Computed values

Within rev-vdW-DF2, the reaction RhO(cod)* → Rh(cod)* + O* on Rh(211) (cod: 1,5-cyclooctadiene) is found to have a d(Rh–O) at the transition state for the bond being cleaved of 2.78 Å, a transition-state imaginary-mode wavenumber with immobile slab atoms, sign dropped of 154 cm-1, a net Bader charge of the adsorbate at the transition state of -0.43 e and a ΔZPE‡ (forward) of -0.03 eV. Within HSE06-D3(BJ)//r2SCAN+rVV10, the etch step (*O)2(*S)SiF + HF(g) + HF(g) → (*O)2SiF2 + *SH + HF(g) (HF breaking the Si-S back bond, with a second HF as the proton's relay; S in place of one of the site's O neighbours) on (101)-oriented α-cristobalite SiO₂ with 4.9 single surface silanol groups per square nanometer (A_cell = 1.63 nm²) is found to have a calculated pre-reaction bandgap of the thin slab with surface states of 6.44 eV, an E_HOMO − E_vac of the slab before reaction of -7.87 eV, a lowest unoccupied level of the slab relative to the vacuum level before reaction of -1.43 eV, a calculated thin-slab energy gap at the reaction saddle point, taking surface states into account of 7.43 eV, a calculated electronic gap of the thin product slab (surface states included, no gas-phase products present) of 6.07 eV and a highest occupied energy level of the slab relative to vacuum after the reaction step and removal of any gaseous product of -7.41 eV. A free-standing 0.46 nm diameter [2-1-10] nanowire of vanadium disilicide [P6₂22] (periodic V₂Si₄ cell of 6 atoms, current parallel to the wire, at 300 K) was studied in RPBE on rescaled r2SCAN geometries (remark: not checked against measurements; its moments gain little, and may vanish with more k-points), where its ballistic conductance G with a rigid -0.2 eV shift of the Fermi level equals 0.919 G₀, its ballistic conductance G with a rigid -0.1 eV shift of the Fermi level equals 0.192 G₀, its ballistic conductance G with a rigid +0.1 eV shift of the Fermi level equals 0.192 G₀ and its ballistic conductance G with a rigid +0.2 eV shift of the Fermi level equals 1.13 G₀. gaseous FeI(CO)2 (name: dicarbonyliodoiron) was studied in PBE0-D3(BJ)//ωB97X-D3(BJ), where its electronic energy difference E(doublet) − E(quartet) equals 0.42 eV. A free-standing 0.71 nm thick (100) film of cobalt disilicide [Fm3̄m] (5 atomic layers, Si-terminated on both sides, ordered N adlayer of 7.1 atoms/nm² on the top surface, T = 300 K, transport along [001]) was studied in r2SCAN (remark: not checked against measurements), where its G_ball/W (ΔEF = -0.2 eV) equals 4.94 G₀/nm, its G_ball/W (ΔEF = -0.1 eV) equals 4.81 G₀/nm, its G_ball/W (ΔEF = +0.1 eV) equals 4.78 G₀/nm and its G_ball/W (ΔEF = +0.2 eV) equals 4.74 G₀/nm. P on Si's site at the C core of the basal 90° Shockley partial in silicon carbide [P6₃mc] (4H polytype, Burgers vector 1/3⟨1-100⟩, line along ⟨11-20⟩, glide plane (0001), core structure: glide set, with the double-period reconstruction, one defect per 12.3 Å of line) was studied in HSE06 on r2SCAN geometries (remark: the same calculation in r2SCAN missed its lab check in Si), where its defect–dislocation binding energy for q = +1, positive for attraction equals 0.36 eV. Within r2SCAN+rVV10, the etch step (*Si)2(*SiH)Ge(OH) + H2O(g) + H2O(g) → (*Si)(*SiH)Ge(OH)2 + *SiH + H2O(g) (H2O breaking the Ge-Si back bond, with a second H2O as the proton's relay) on (2×1)-reconstructed Si₀.₅Ge₀.₅(100) surface with each dimer atom terminated by one hydrogen atom (attack on the 2.41 Å bond of the Ge with pre-reaction bonds to O (1.81 Å) and Si (2.40, 2.41, 2.46 Å), in a cell of 1.22 nm²) (remark: one random arrangement of the alloy) is found to have a new Ge-O bond length in the product of 1.80 Å and a new Si-H bond length in the product of 1.48 Å. Within harmonic transition-state theory on rev-vdW-DF2, RuCl₂(CO)₃* → RuCl₂(CO)₂* + CO* on Ru/Si-terminated RuSi(110) with the CsCl structure (remark: this method missed its lab check on barriers) is found to have a log10 of the rate constant of the forward reaction in s⁻¹ at 200 °C of 7.1, a log10 of the rate constant of the forward reaction in s⁻¹ at 300 °C of 8.1, a log10 of the rate constant of the forward reaction in s⁻¹ at 400 °C of 8.8, a common logarithm of the rate constant of the back reaction in s⁻¹ per site, at 300 °C and unit coverages of 1.3 and a log10 of the probability of reaction per surface impingement from the gas at 300 °C of 0.0. the gas-phase dissociative electron attachment e⁻ + ZnMe(CF3) → Zn(CF3) + CH3⁻ was studied in B2GP-PLYP-D3(BJ)//ωB97X-D3(BJ) (remark: not checked against measurements), where its 0 K thermochemical threshold energy equals 3.15 eV. the gas-phase reaction [Zr(OiPr)4]2 → 2 Zr(OiPr)4 was studied in a collision-limit estimate on PBE0-D3(BJ) (remark: not checked against measurements), where its log10 of an upper bound on the high-pressure rate constant in s⁻¹ at 200 °C equals 8.4, its log10 of an upper bound on the high-pressure rate constant in s⁻¹ at 300 °C equals 11.1 and its log10 of an upper bound on the high-pressure rate constant in s⁻¹ at 400 °C equals 13.0. Within r2SCAN, a Zn atom (bonded to 4 O; 2.66 Å from the defect) at an O vacancy holding two H (charge +2; as one H on metal and a hydroxyl; the missing O was bonded to 4 In; nearest metals In at 2.3 Å, In at 2.3 Å, In at 2.3 Å, In at 2.6 Å and Ga at 3.6 Å) in a-InGaZnO₄ at a low density of 5.53 g/cm³ (remark: such values missed their lab check; a learned potential made the glass; the sign means little, as η is near 1) is found to have a C_Q(⁶⁷Zn) of -10.1 MHz and an electric field gradient asymmetry parameter of 0.90. Within ωB97M-V//ωB97X-D3(BJ), the unimolecular decomposition GeCl₂(OH)₂⁻ → Cl⁻ + GeCl(OH)₂ in vacuum (remark: not checked against measurements) is found to have an energy of dissociation at 0 K of 1.75 eV. The reaction Al* + F* + Hacac(g) → Al(acac)* + HF(g) at a top Al atom (originally bonded to 3 O and 3 F) on (0001) surface of fluorinated α-Al₂O₃, 15.3 F atoms/nm² (1.37 nm² slab cell) was studied in rev-vdW-DF2//r2SCAN+rVV10 (remark: not checked against measurements), where its reaction energy of the ligand's uptake equals 1.62 eV. Within transition-state theory on PBEsol, a single Rh adatom on Mo(100) (remark: the same calculation in r2SCAN+rVV10 missed its lab check on barriers; a lower route may have been missed) is found to have an adatom hop rate per path along the easy diffusion direction at 25 °C of 1.6e-06 s⁻¹, an adatom hop rate per path along the easy diffusion direction at 100 °C of 0.0073 s⁻¹, an adatom hop rate per path along the easy diffusion direction at 250 °C of 110 s⁻¹ and an adatom hop rate per path along the easy diffusion direction at 400 °C of 21000 s⁻¹. the aqueous conversion of [BiCl4(H2O)2]⁻ (octahedral, singlet) to [BiCl4(H2O)]⁻ (square pyramidal, singlet) (balanced with H2O(l)) was studied in r2SCAN-D4/SMD//B3LYP-D4 with no outer waters (remark: not checked against measurements), where its standard Gibbs energy change (ΔG°, 25 °C) equals -3.1 kJ mol⁻¹. a pair of neutral Xe and W atoms in vacuum (most stable electronic state found, E = 0 for the dissociated atoms) was studied in scalar-relativistic MP2 (remark: not checked against measurements; lacks spin-orbit coupling, which matters here; less sure, as one determinant describes the pair poorly), where its potential energy of interaction with the atoms 2.2 Å apart equals 2.981 eV. Within r2SCAN+rVV10, an unsupported w-AlN(112̄0) film (P6_3mc, 10 cation layers) (both in-plane lattice parameters strained by -2%, bare faces) (remark: not checked against measurements) is found to have a d_1,2 (cation layers numbered from the surface, mean of both surfaces) of 1.366 Å, a d_2,3 (cation layers numbered from the surface, mean of both surfaces) of 1.626 Å, a d_3,4 (cation layers numbered from the surface, mean of both surfaces) of 1.558 Å, a d_4,5 (cation layers numbered from the surface, mean of both surfaces) of 1.578 Å and a d_5,6 (cation layers numbered from the surface, mean of both surfaces) of 1.569 Å. An In atom (bonded to 6 O; 3.89 Å from the defect) at an O vacancy (charge 0; the missing O was bonded to 3 In; nearest metals In at 1.7 Å, In at 2.0 Å, In at 2.6 Å, In at 3.8 Å and In at 3.8 Å) in In₂O₃ with an amorphous structure was studied in r2SCAN (remark: such values missed their lab check, which had only other elements; a learned potential made the glass; it may ionize in a larger cell), where its QCC C_Q for In-115 equals -153 MHz and its electric field gradient asymmetry parameter equals 0.71. A C atom (bonded to 3 H and Ga; one of 3 alike) of intact adsorbed GaMe3 on bare (100) face of MgO (areal coverage of 0.71 per square nanometer) was studied in r2SCAN ΔSCF on r2SCAN+rVV10 geometries (remark: its lab check passed, but had no case like this), where its C 1s core-level binding energy (CLBE, from the surface's pre-adsorption vacuum level, aligned to one measured peak) equals 288.08 eV. The band of the C-O stretch of CO bonded to Mo (the higher in wavenumber of 2 such; one mode per cell) at the reacting site after the step Mo(CO)6 → Mo(CO)5* + CO on β-Si₃N₄(0001) with 6.0 NH₂/nm² and 6.0 NH/nm² (1.5 nm² per periodic cell) was studied in r2SCAN+rVV10 (remark: the product may have lower forms), where its avg. bond length (stretching bonds) equals 1.151 Å and its Cartesian force constant of the bonded pair projected onto the bond axis equals 99.5 eV/Å². a slab model of the monoclinic HfO₂ (010) surface (P21/c, free-standing, 6 cation layers) (O → 2 F substitution, 1 per 26 Å² on each side) was studied in r2SCAN+rVV10 (remark: not checked against measurements), where its σ_surf along the 5.09 Å cell vector (tension-positive convention) equals 0.70 N/m, its surface stress f⊥ (perpendicular to the 5.09 Å cell edge, positive for tension) equals 1.16 N/m and its surface shear stress magnitude along the 5.09 Å cell vector equals 1.81 N/m. An ordered monolayer of the thiol C8H18S (R-SH → RS* + ½ H2, R = octyl) on bare Pt(111) substrate was studied in r2SCAN+rVV10 on rev-vdW-DF2 geometries (remark: this kind of calculation missed its lab check), where its energetically most favorable coverage on a per-molecule basis (out of 3.75, 4.28 and 5) equals 3.75 molecules/nm². The reaction Ru(C6H6)(chd) → C12H13Ru* + H* (by C-H scission; Ru(C6H6)(chd) = (benzene)(1,3-cyclohexadiene)ruthenium) at a full inhibitor layer of bis(dimethylamino)dimethylsilane (bound by SiMe2(NMe2)2 → SiC6H17N2* + ½ H2; 1.9 per nm²) on bare Ru(0001) (1.57 nm² cell) was studied in r2SCAN+rVV10 (remark: an unconfirmed saddle; the inhibitors move aside, over an unknown barrier), where its reacting C-H distance at the transition state equals 1.54 Å, its reacting H-Ru distance at the transition state equals 1.63 Å and its reacting C-Ru distance at the transition state equals 2.45 Å. Within rev-vdW-DF2//r2SCAN+rVV10, the reaction CF3COOH → O2CCF3* + H* (with the H going to the surface's N) on bare (100) face of TiN (in-plane cell area 1.16 nm²) (remark: not checked against measurements) is found to have a reaction energy from the separated reactants to the adsorbed products of -1.78 eV.